Task: estimate the PBEsol result for a Cu atom occupying a Mo lattice site (10-fold site) in monoclinic Al4 Mo1 (Cm) (1-in-6 replacement).
Answer: energy of substitution 1.47 eV